Calculated properties

Q: What does r2SCAN+rVV10 give for the reaction Si-O + H2O → Si-OH + H-O of one molecule with one Si-O bond in amorphous SiO2 of ordinary density, built by bond switching (at one 1.62 Å bond picked as typical, with the attacked Si bonded to 4 O, and the leaving O to 2 Si at an angle of 157° to the bond, with the molecule beside it, before it reacts) (remark: the glass is a bond-switching model)?
A: The r(Si_attacked–O_leaving) is 1.62 angstrom, the d(Si–O) between the attacked atom and the O from the molecule is 3.44 angstrom, the distance between the O of the molecule and the transferred H is 0.97 angstrom and the distance of the transferred hydrogen atom from the leaving oxygen atom is 4.19 angstrom.